Calculated properties

NaCuMgF6 in P312 was studied in r²SCAN, where its valence-band hole effective mass within the ab plane equals 23 m_0.